Compound & Space group & Case & measured & Functional & Remark & Result \\
\hline
MoReSe4 & Cm & sheet, 2 layers & - & PBE+D3(BJ) & - & cleaving energy 0.61 J m⁻² \\
Ge2Sb4Se3Te5 & Cm, monoclinic & ultrathin sheet, thickness 1 layer & - & DFT (LDA) & doubtful & IP 5.86 eV \\
MoW3S4Te4 & - & ultrathin sheet & - & DFT-r2SCAN & doubtful & EA 4.68 eV \\
Li6O2ClBr & P4/mmm, tetragonal & Ni_Li (site 2 of 3), 1 out of 18 & - & PBE0 & doubtful & calculated max. energy gap near E_F 4.035 eV \\
ScInN2 & Pmmn & (010) surface, 4.6 Å film & - & DFT-r2SCAN & - & E_surf 1.08 J m⁻² \\
CoPdGe2 (1 0 0) surface & P2_1, monoclinic & t_film = 14.3 Å & - & DFT-PBE & - & work function 4.64 eV \\
CoSe & P4/nmm, tetragonal & - & - & PBE+D3(BJ) & - & average band velocity magnitude at E_F 2.293 10⁵ m/s \\
LuAlO3 & R3c, rhombohedral & - & LuAlO3 (Pnma): refractive index 1.94 (single crystal, at 365 nm, Ce-activated) & DFT-PBEsol & - & relative permittivity ε_r (electronic contribution, averaged over directions) 3.992; orientationally averaged refractive index in the long-wavelength limit 1.998; optical birefringence (extraordinary minus ordinary) -0.043 \\